Simulation summary

[MACE-MPA-0 (machine-learned potential)] orthorhombic Co7Rh intermetallic [Amm2, no. 38]: lowest Γ-point phonon frequency excluding acoustic modes (imaginary reported as negative) = 120.2 cm⁻¹
[DFT-PBEsol] BaCaHf2O6 [Fm-3m]: lowest Γ-point phonon frequency excluding acoustic modes (imaginary reported as negative) = -183.5 cm⁻¹
[DFT (LDA)] tetragonal potassium sodium selenide KNaSe [P4/nmm, no. 129]: lowest Γ-point phonon frequency excluding acoustic modes (imaginary reported as negative) = 86.69 cm⁻¹
[DFT-PBE] wurtzite CdSe [P63mc]: lowest Γ-point phonon frequency excluding acoustic modes (imaginary reported as negative) = 30.66 cm⁻¹
[MACE-MPA-0 (machine-learned potential)] cubic barium lead tin oxide Ba2PbSnO6 [Fm-3m, no. 225]: lowest Γ-point phonon frequency excluding acoustic modes (imaginary reported as negative) = -108.0 cm⁻¹
[DFT (LDA)] Pb2ZrSnO6 [R3m]: lowest Γ-point phonon frequency excluding acoustic modes (imaginary reported as negative) = -106.1 cm⁻¹
[PET-OMat-S (machine-learned potential)] tetragonal CoAgAl2 intermetallic [P4/mmm, no. 123], biaxially strained by -3% in the (001) plane: lowest Γ-point phonon frequency excluding acoustic modes (imaginary reported as negative) = 74.38 cm⁻¹
[DFT-PBEsol] Zn2SSe [R3m], +2.4% uniaxial strain along [0001], other dimensions held: lowest Γ-point phonon frequency excluding acoustic modes (imaginary reported as negative) = 63.55 cm⁻¹
[DFT-PBE] GaInAsSb [Pmm2]: lowest Γ-point phonon frequency excluding acoustic modes (imaginary reported as negative) = 48.96 cm⁻¹
[MEAM (force field)] tetragonal MnFe intermetallic [P4/mmm, no. 123], uniaxial [001] strain of +1.6%: lowest Γ-point phonon frequency excluding acoustic modes (imaginary reported as negative) = 132.4 cm⁻¹
[DFT-PBE] trigonal Si6GeSn5 [P3m1, no. 156]: lowest Γ-point phonon frequency excluding acoustic modes (imaginary reported as negative) = 35.70 cm⁻¹
[DFT-PBE] trigonal copper indium gallium oxide Cu2InGaO4 [P-3m1, no. 164], biaxially strained by +0.8% in the (10-10) plane: lowest Γ-point phonon frequency excluding acoustic modes (imaginary reported as negative) = 46.16 cm⁻¹
[PBE+D3(BJ)] monoclinic copper gallium iodide CuGaI4 [P2/m, no. 10]: lowest Γ-point phonon frequency excluding acoustic modes (imaginary reported as negative) = -126.5 cm⁻¹
[MACE-MPA-0 (machine-learned potential)] tetragonal indium gallium selenide In3GaSe4 [I-42m, no. 121]: lowest Γ-point phonon frequency excluding acoustic modes (imaginary reported as negative) = -33.42 cm⁻¹
[DFT-PBE] cubic Si [Ia-3, no. 206], biaxially strained by -1% in the (001) plane: lowest Γ-point phonon frequency excluding acoustic modes (imaginary reported as negative) = 150.6 cm⁻¹
[PET-OMAD-S (machine-learned potential)] rhombohedral Hg4SeTe3 [R-3m, no. 166]: lowest Γ-point phonon frequency excluding acoustic modes (imaginary reported as negative) = -41.59 cm⁻¹